ordered Ba0.8Sr0.2Te (space group R-3m, No. 166) | r2SCAN+rVV10 | mean on site force constant (Ba): 61 N/m | mean on site force constant (Sr): 55 N/m | mean on site force constant (Te): 57 N/m
yttrium scandium oxide (Y3ScO6) (space group Ia-3, No. 206) | r2SCAN | mean on site force constant (Y): 266 N/m | mean on site force constant (Sc): 203 N/m | mean on site force constant (O): 169 N/m
C20H20CoN2O8 (space group P-1, No. 2) | r2SCAN+rVV10 | mean on site force constant (N): 629 N/m | mean on site force constant (H): 232 N/m | mean on site force constant (Co): 184 N/m | mean on site force constant (C): 803 N/m | mean on site force constant (O): 460 N/m
Ho(CH3ON)2(HCO2)3 (space group C2, No. 5) | r2SCAN | mean on site force constant (N): 903 N/m | mean on site force constant (H): 240 N/m | mean on site force constant (Ho): 238 N/m | mean on site force constant (C): 941 N/m | mean on site force constant (O): 429 N/m